harmonic transition-state theory on RPBE//rev-vdW-DF2 run on reaction Ir(hfac)(CO)2* → Ir(CF3C(O)CC(CF3)O)(CO)2* + H* on Ir(100), hfac: hexafluoroacetylacetonate (remark: it probably has a faster way to split) finished: lg(k_fwd/s⁻¹) at 200 °C = 5.4, lg(k_fwd/s⁻¹) at 300 °C = 6.7, lg(k_fwd/s⁻¹) at 400 °C = 7.6, common logarithm of the rate constant of the back reaction in s⁻¹ per site, at 300 °C and unit coverages = 3.3, log10 of the reactive sticking coefficient at 300 °C = -3.6
r2SCAN+rVV10 run on fluorinated m-ZrO2(-111) with F density 18.0 nm⁻², etch step *ZrF4 + HCl(g) → *ZrF4-Cl + H (on 1 O), where Cl is shared with Zr (HCl splitting its H-Cl bond), Zr site with starting neighbours O 1.97, O 1.99, O 2.24, F 2.02, F 2.07, F 2.16, F 2.36 Å, cell area 1.33 nm² (remark: not checked against measurements; the surface is metastable, as it has a lower form) finished: adsorption energy E_ads before reaction (negative = exothermic) = -0.39 eV